Simulation summary

InGaZnO4 in the amorphous state, H atom (neighbours Zn at 1.75 Å (which has 3 O), In at 2.13 Å (5 O); nearest O at 2.59 and 2.70 Å; H at 1.91 Å) at an O vacancy holding two H (charge +1; as two H on metals; the missing O was bonded to 3 In and 1 Zn; nearest metals Zn at 1.7 Å, In at 2.3 Å, In at 2.3 Å, In at 2.5 Å and Zn at 3.0 Å) / LAK on r²SCAN geometries (remark: a learned potential made the glass; the structure isn't a minimum in HSE06; this form is never the stable one in HSE06) / s-channel spin population in the atom's projector augmented-wave sphere 0.136 electrons